crystal & case & functional & remark & ⁷¹Ga quadrupole coupling constant (C_Q) [MHz] \\
\hline
a-Ga-Zn-O (cation ratio Ga:Zn = 1:1) & Ga atom (bonded to 4 O; to 5 O without the defect; 3.09 Å from the defect) at an O vacancy holding one H (charge +1; as H on metal; the missing O was bonded to 1 Ga and 3 Zn; nearest metals Ga at 1.9 Å, Zn at 2.1 Å, Zn at 2.7 Å, Ga at 2.8 Å and Zn at 3.1 Å) & LAK on r2SCAN geometries & such values missed their lab check; a learned potential made the glass & 25.0 \\